compound	space group	system	theory	remark	result
GaNiPt (100) surface	C2/m, no. 12	12.0 Å film	DFT-HSE06	doubtful: it includes the strain energy of another functional's geometry	γ$_{surf}$ 1.76 J/m²
Ag$_2$Br$_4$Hg (101) surface	I$\bar{4}$2m, no. 121	16.1 Å film	TASK	-	electron affinity (EA) 4.53 eV
Ag$_2$GeK$_2$S$_4$	Fddd, no. 70	-	DFT-r2SCAN	-	ΔE$_f$ -0.82 eV per atom
Al$_3$NiTi$_2$	P6$_3$/mmc, no. 194	-	r²SCAN+SOC	-	density of states within about 0.4 eV of the Fermi energy 0.557 states/eV per atom; max. atomic spin moment m$_s$ 0.864 μB; magnitude of the largest atomic orbital magnetic moment 0.016 μB